Calculations on the F_O–V_O complex in wurtzite beryllia (charge state -1) with DFT-r2SCAN (remark: such values missed their lab check, which had only other elements; functionals differ on Be's initial-state shifts) yield a ΔEB(Be 1s) w.r.t. perfect bulk (initial-state approx., 1 atom, 4.2 Å from defect center) of -0.81 eV.